DFT results

Crystal; Space group; Theory; Remark; Alloy formation enthalpy from the Pm parent compounds In5GaAs3Sb3 and In5GaP3Sb3 [meV per atom]
In5GaAs2PSb3; Pm; r2SCAN+rVV10; doubtful: it includes the strain energy of another functional's geometry; -1.478